Computed values

compound; space group; case; functional; result; observed
zinc-blende PbTe; -; -; r2SCAN+rVV10; formation energy from the elements -0.19 eV per atom; PbTe (NaCl type, Fm-3m): formation enthalpy = -16.5 kcal/mol (298 K)
W3MoS7Se; P3m1; -; DFT (PBE); me* 0.61 m_e; -
InPb2; I4/mmm; keeping the Hg2In lattice; PBE+D3(BJ); "mean density of states in a window of roughly ±0.2 eV centred on EF 0.473 states/eV per atom; Fermi velocity averaged over the Fermi surface 13.38 10⁵ m/s"; -
NiRu4Hf9; P63/mmc; -; DFT (PBE); magnetization M 0.00 μ_B/atom; -